Simulation summary

r2SCAN+D3(BJ) predicts that InGaSSe (P63mc) has a theoretical minimum direct band gap of 1.107 eV. PBEsol gives W2RuB2 (P4/mbm) an E_form of -0.28 eV per atom.